Calculated properties

We ran DFT-r2SCAN on Sc₃Ga₃Al (C2/m, no. 12) and found that its nearest neighbours (Ga–Al) is 2.49 Å, its nearest neighbours (Ga–Ga) is 2.50 Å and its nearest neighbours (Sc–Ga) is 2.84 Å.